Ca₆Cr₂O (#225) | DFT-HSE06 (remark: not the ground state) | density of states within about 0.2 eV of the Fermi energy 0.560 states/eV per atom | spin polarization ratio near the Fermi energy -11.69 % | maximum site-projected spin moment 4.755 μ_B
TaZn₇ (#225), +3% uniaxial strain along [111] | DFT-PBEsol | density of states within about 0.2 eV of the Fermi energy 0.289 states/eV per atom | uniaxial stress σ (positive in tension) 4.568 GPa
TaTiAlMo5 (I4mm) | r²SCAN+SOC | density of states within about 0.2 eV of the Fermi energy 0.867 states/eV per atom
Ta₂Au₂C (#166) | DFT-r2SCAN | density of states within about 0.2 eV of the Fermi energy 0.413 states/eV per atom | polycrystalline shear modulus in the Voigt-Reuss-Hill approximation 64.81 GPa | Hill Young's modulus E_H 175.7 GPa | elastic stiffness c11 270.6 GPa | elastic stiffness c12 152.5 GPa | elastic stiffness c13 167.7 GPa
antiperovskite Sc₃InN (#221), +1.5% uniaxial strain along [001], other dimensions held | DFT-PBEsol | density of states within about 0.2 eV of the Fermi energy 0.474 states/eV per atom | total energy per atom referenced to zero strain 2.553 meV atom⁻¹ | uniaxial stress σ (positive in tension) 3.275 GPa
1T-TiSe₂, +0.75% uniaxial strain along [11-20] | r²SCAN+D3(BJ) | density of states within about 0.2 eV of the Fermi energy 0.218 states/eV per atom | average v_F 3.149 10⁵ m/s | total energy per atom referenced to zero strain 0.381 meV atom⁻¹ | uniaxial stress σ (positive in tension) 0.844 GPa
V₇Co (#229) | r²SCAN+rVV10 | density of states within about 0.2 eV of the Fermi energy 1.209 states/eV per atom
Co₂AuSn (#123), -2% biaxial strain in the (100) plane | DFT-PBEsol | density of states within about 0.2 eV of the Fermi energy 0.811 states/eV per atom | average v_F 2.108 10⁵ m/s | spin polarization ratio near the Fermi energy -59.56 % | maximum site-projected spin moment 0.663 μ_B | total energy per atom referenced to zero strain 11.29 meV atom⁻¹ | average in-plane stress (tensile positive) -6.712 GPa
CuAgCdPbSe₂Te₂ (#1) | vdW-DF-C09 | density of states within about 0.2 eV of the Fermi energy 0.261 states/eV per atom
VMo₃ (#225), at 7.5 GPa | DFT-PBEsol | density of states within about 0.2 eV of the Fermi energy 0.522 states/eV per atom | average v_F 6.545 10⁵ m/s
Mg₂SnHg₂S₅ (#160) | DFT-PBEsol | density of states within about 0.2 eV of the Fermi energy 0.146 states/eV per atom
Ba₂AuCuAs₂ (#187), at 6 GPa | DFT-r2SCAN | density of states within about 0.2 eV of the Fermi energy 0.071 states/eV per atom
Pd₆Si (#123) | DFT (LDA) | density of states within about 0.2 eV of the Fermi energy 0.607 states/eV per atom
Au₂CuSbO₄ (#1) | DFT-PBEsol | density of states within about 0.2 eV of the Fermi energy 0.303 states/eV per atom
Mg₂ZnSb₂ (#156) | DFT (LDA) | density of states within about 0.2 eV of the Fermi energy 0.122 states/eV per atom
MnCoAl₂ (#123), on the lattice of MnCoZn2 | DFT-r2SCAN | density of states within about 0.2 eV of the Fermi energy 0.639 states/eV per atom | average v_F 4.220 10⁵ m/s | spin polarization ratio near the Fermi energy -53.38 % | maximum site-projected spin moment 3.212 μ_B
ScCrIr6 (P4/mmm), on the lattice of TiCrIr6 | DFT-HSE06 | density of states within about 0.2 eV of the Fermi energy 0.388 states/eV per atom
Mg3YLu2Pd2Au (Amm2) | TM | density of states within about 0.2 eV of the Fermi energy 0.772 states/eV per atom
Fe₂Ni₇ (#189) | DFT-PBEsol | density of states within about 0.2 eV of the Fermi energy 0.922 states/eV per atom | spin polarization ratio near the Fermi energy -60.06 % | maximum site-projected spin moment 2.625 μ_B
1T-ZrTe₂ (#164) | DFT-r2SCAN | density of states within about 0.2 eV of the Fermi energy 0.227 states/eV per atom | average v_F 3.914 10⁵ m/s
ZnSbP (#156) | DFT (LDA) | density of states within about 0.2 eV of the Fermi energy 0.360 states/eV per atom | average v_F 9.066 10⁵ m/s
VRuNiPt (#47) | PBEsol+SOC | density of states within about 0.2 eV of the Fermi energy 0.977 states/eV per atom
CuCoAl (P-62m) | PBEsol+SOC | density of states within about 0.2 eV of the Fermi energy 0.676 states/eV per atom | maximum site-projected spin moment 0.898 μ_B | largest single-atom μ_orb (magnitude) 0.046 μ_B
Hf₂AlC (#194), on the lattice of Ta2AlC | N12 | density of states within about 0.2 eV of the Fermi energy 0.335 states/eV per atom